- CrPtAs [P-62m], on the lattice of CrNiAs: r²SCAN mean density of states in a window of roughly ±0.2 eV centred on E_F 0.212 states/eV per atom, spin polarization near the Fermi level -22.27 %, maximum spin magnetic moment on a single atom 3.095 Bohr magnetons
- germanium carbide (GeC) [Pm], uniaxially strained by +1% along [100], zero transverse strain: GGA-PBE mean density of states in a window of roughly ±0.2 eV centred on E_F 0.234 states/eV per atom